{"formula": "Li₅SiN₃", "sg": "C2/m", "xc": "DFT (PBE)", "density [g/cm³]": 2.18, "cohesive energy per atom [eV/atom]": 3.92, "experimental value": "Li5SiN3 (cubic, Ia-3): density 2.21 g/cm³ (X-ray)"}
{"formula": "Ag2SrO2", "sg": "I41/amd", "xc": "r2SCAN meta-GGA", "bulk elastic modulus [GPa]": 75}